Computed values

Cl3 I3 In1 Na3 (P1) by DFT-r2SCAN (remark: doubtful: the cell and its end members may not have kept one structure) => formation energy referenced to the R-3 phases of Na3InCl6 and Na3InI6 18.44 meV per atom